* reaction Ru(cymene)(tmm)* + O* → Ru(cyclo[C(C(CH3)2)CHCHC(CH3)CHCH])(tmm)* + OH* on Ru(0001) precovered with 7.5 O per nm², 1.59 nm² cell, cymene: p-cymene, tmm: trimethylenemethane: harmonic transition-state theory on r2SCAN+rVV10//rev-vdW-DF2 (remark: the same calculation in rev-vdW-DF2 missed its lab check on clean surfaces' barriers; may be too fast, as any rise to the separated fragments isn't counted) log10 of the forward reaction rate per site in s⁻¹ at unit coverages and 200 °C -1.1, log10 of the forward reaction rate per site in s⁻¹ at unit coverages and 300 °C 1.5, log10 of the forward reaction rate per site in s⁻¹ at unit coverages and 400 °C 3.3
* the reaction MoH2Cp2* + O* → MoH2(Cp)* + cyclo[CH(O)CHCHCHCH]* on Mo(111): harmonic transition-state theory on r2SCAN+rVV10//rev-vdW-DF2 (remark: the same calculation in rev-vdW-DF2 missed its lab check on barriers; an adsorbate's ring lies on the surface, and has nearly left its metal; the barrier may be far too high, as the path may not begin at the reactant's lowest pose; DFT didn't follow the whole path) log10 of the forward reaction rate per site in s⁻¹ at unit coverages and 200 °C -12.4, log10 of the forward reaction rate per site in s⁻¹ at unit coverages and 300 °C -7.9, log10 of the forward reaction rate per site in s⁻¹ at unit coverages and 400 °C -4.7
* boron-assisted abstraction IrCl₃* + B* → IrCl₂* + BCl* on Ir(111) precovered with 21.3 B per nm², lateral cell area: 1.03 nm²: harmonic transition-state theory on r2SCAN+rVV10//rev-vdW-DF2 (remark: the same calculation in rev-vdW-DF2 missed its lab check on clean surfaces' barriers; the surface itself rearranges; it may split as it lands; the saddle has no imaginary mode on a rigid slab; the layer rearranges into a higher form than its reference, and a lower one may exist; the search may have missed a lower arrangement of the layer; the barrier may be too low, as DFT didn't follow the whole path; may be too fast, as any rise to the separated fragments isn't counted) log10 of the forward reaction rate per site in s⁻¹ at unit coverages and 200 °C 7.7, log10 of the forward reaction rate per site in s⁻¹ at unit coverages and 300 °C 8.7, log10 of the forward reaction rate per site in s⁻¹ at unit coverages and 400 °C 9.4
* the reaction CCHC* → CHC* + C* on Rh(111) precovered with 6.0 N per nm², 1.01 nm² cell: harmonic transition-state theory on optB88-vdW//rev-vdW-DF2 (remark: the same calculation in rev-vdW-DF2 missed its lab check on clean surfaces' barriers; the layer has a lower arrangement that the search missed) 200 °C forward rate constant, log10(k/s⁻¹) -2.2, 300 °C forward rate constant, log10(k/s⁻¹) 0.6, 400 °C forward rate constant, log10(k/s⁻¹) 2.6, log10 of the backward rate constant in site⁻¹ s⁻¹ at 300 °C and unit coverages 6.3